{"compound": "amorphous Si:H at 10 at.% H concentration (cell composition H12Si108)", "system": "one Kr atom, at one cell's bottleneck, in a ring of 8 Si atoms, centred 1.65 Å from the nearest atom of the undisturbed glass, closest contact Kr to H 2.54 Å", "method": "r2SCAN+rVV10", "remark": "a learned potential made the glass; bonds of the glass change; a lower path may be missing", "length of the activated jump [Å]": 2.9, "greatest start-to-end displacement of an atom of the glass matrix in the activated hop [Å]": 0.9, "single-jump E_a from the less stable side (coarser settings) [eV]": 0.38, "diffusion barrier of that individual hop from its more stable site, with coarser settings [eV]": 0.99}
{"compound": "amorphous As2Se3", "system": "one Ar atom, at one cell's bottleneck, in a ring of 6 As and 5 Se atoms, centred 2.1 Å from the nearest atom of the undisturbed glass, closest contact Ar to As 3.09 Å", "method": "r2SCAN+rVV10", "remark": "a learned potential made the glass; the top is approximate, as no saddle converged", "length of the activated jump [Å]": 5.3, "greatest start-to-end displacement of an atom of the glass matrix in the activated hop [Å]": 1.3, "single-jump E_a from the less stable side (coarser settings) [eV]": 0.38, "diffusion barrier of that individual hop from its more stable site, with coarser settings [eV]": 0.67}
{"compound": "Sc2O3 in non-crystalline form", "system": "one Kr atom, at one cell's bottleneck, in a ring of 5 Sc and 5 O atoms, centred 1.99 Å from the nearest atom of the undisturbed glass, closest contact Kr to O 2.43 Å", "method": "r2SCAN+rVV10", "remark": "a learned potential made the glass; bonds of the glass change; a lower path may be missing", "length of the activated jump [Å]": 2.5, "greatest start-to-end displacement of an atom of the glass matrix in the activated hop [Å]": 1.3, "single-jump E_a from the less stable side (coarser settings) [eV]": 0.27, "diffusion barrier of that individual hop from its more stable site, with coarser settings [eV]": 2.10}
{"compound": "x = 1.75 composition of a-SiOₓ modeled by Si40O70", "system": "one triplet O2 molecule, at one cell's bottleneck, in a ring of 7 Si and 7 O atoms, centred 1.9 Å from the nearest atom of the undisturbed glass, closest contact O to O 2.48 Å", "method": "r2SCAN+rVV10", "remark": "the glass is a bond-switching model; the search can miss sites where the gas takes an electron or reacts", "length of the activated jump [Å]": 7.4, "greatest start-to-end displacement of an atom of the glass matrix in the activated hop [Å]": 0.1, "single-jump E_a from the less stable side (coarser settings) [eV]": 1.10, "diffusion barrier of that individual hop from its more stable site, with coarser settings [eV]": 1.14}